DFT (r2SCAN) run on CrIn7Cu8Se8S8 (10-1) in C2, #5 finished: surface energy = 0.46 J/m2
DFT (r2SCAN) run on Tc2ZrHf (311) in Fm-3m, #225 finished: surface energy = 2.42 J/m2